Simulation summary

formula & symmetry & method & bulk modulus B$_{0}$ [GPa] \\
\hline
Pd$_{10}$SeS & #2 & r²SCAN & 155 \\
Ta2Mo4B3C & Amm2 & PET-MAD-S 1.6 (machine-learned potential) & 255 \\